DFT results

Q: What does r²SCAN give for an O atom (neighbours Ga at 1.87 Å (which has 4 O), Zn at 1.95 Å (3 O), Zn at 2.05 Å (4 O), In at 2.38 Å (6 O); 3.64 Å from the defect) at an O vacancy holding one H (charge -1; as H on metal; the missing O was bonded to 1 Ga and 2 Zn; nearest metals Ga at 1.8 Å, Zn at 2.1 Å, Zn at 2.6 Å, In at 2.9 Å and Ga at 3.1 Å) in low-density amorphous structure of InGaZnO₄ at 5.53 grams per cubic centimetre (remark: not checked against measurements; a learned potential made the glass; the structure isn't a minimum in HSE06; it may ionize in a larger cell; metals trap two of the electrons, and in HSE06 such forms are almost never as stable as charge +1; includes a lasting rearrangement of the glass; without the cell's charged background, about 0.2 eV higher per unit of positive charge; with the core hole its sign may differ)?
A: The O 1s binding energy shift without final-state effects, relative to the O average in the defect-free film is 0.40 eV and the O 1s binding energy shift in the initial-state approximation, relative to the same atom without the defect is 0.39 eV.